With PET-MAD-S 1.6 (machine-learned potential), we obtain for a sheet of C (-2% in-plane uniaxial strain perpendicular to the shortest lattice vector) a lowest zone-center optical phonon frequency (negative if imaginary) of 801.7 1/cm.
With PBEsol, we obtain for Fe2Co (I4/mmm, No. 139) (remark: not the ground state) a mean magnitude of the group velocity on the Fermi surface of 2.401 10⁵ m/s and a max. atomic spin moment ms of 1.836 μ_B.
Calculations on HfZrN2 (P-6m2) with LDA (remark: doubtful) yield a mean magnitude of the group velocity on the Fermi surface of 4.680 10⁵ m/s.
Calculations on TaMoS4 (P-6m2, No. 187) with rev-vdW-DF2 yield a ρ of 6.027 g cm⁻³, an average nearest-neighbour interatomic distance of 2.443 Å, a lattice parameter a of 3.245 Å, a c-axis lattice parameter of 12.24 Å and a ⟨dNN⟩ (S site, 3-fold coordination) of 2.443 Å.
Calculations on BaTaO3 (Pm-3m) with PW91 yield a density of states within about 0.2 eV of the Fermi energy of 0.246 states/eV per atom.
With PBE, we obtain for CoTe (P6_3/mmc, No. 194) (at 2 gigapascals) a cell volume per atom of 17 Å^3/atom.
Calculations on 1T-NbTe2 (P-3m1, No. 164) with optB88-vdW yield a lowest zone-center optical phonon frequency (negative if imaginary) of 102.6 1/cm.
Calculations on a sheet of Ga3Se2S (under an in-plane biaxial strain of +3%) with PBE+D4 yield an E_vac − E_CBM of 4.5 eV.